Ga2NbSbO8 in Cm, on the lattice of Al2NbSbO8 by DFT (r2SCAN) -> me* 0.49 m0
ScPb2SbO6 in P4/mmm, +3.6% biaxial strain in the (100) plane by DFT (r2SCAN) -> me* 0.32 m0
Mg2GeSnN4 in Pc, +1% biaxial strain in the (001) plane by DFT-PBE -> me* 0.19 m0
ordered Zr0.5Ti0.5Se2 in Pmmn by DFT (r2SCAN) -> me* 1.26 m0
AlB7P8 in Fmm2 by GFN1-xTB (tight binding) (remark: doubtful) -> me* 0.67 m0
ordered Ga0.2Al0.8P in Imm2, +1% uniaxial strain along [010], other dimensions held by LAK (remark: doubtful) -> me* 0.37 m0
BaSnO2 in P4mm by optB88-vdW -> me* 0.38 m0
InGa3Al2N6 in Cm, +1.5% biaxial strain in the (001) plane by DFT (LDA) -> me* 0.21 m0
Ba4Nb2O9 in P-3m1 by DFT-PBE -> me* 0.79 m0
GaScAl2O6 in R3, -0.75% biaxial strain in the (0001) plane by DFT (LDA) -> me* 0.46 m0
cubic Na2MoO4, -0.5% uniaxial strain along [001] by DFT-PBEsol (remark: doubtful) -> me* 4.46 m0
YAgSTe in Pmm2, +2% biaxial strain in the (001) plane, other dimensions held by DFT-PBEsol (remark: doubtful: the gap is so narrow that the bands may be inverted) -> me* 0.42 m0